Computed values

Compound; Space group; Theory; Calculated smallest direct gap [eV]
KS2Y; R-3m, No. 166; HSE06; 4.07
ClCsI2Sn; Pnma, No. 62; r2SCAN+rVV10; 0.66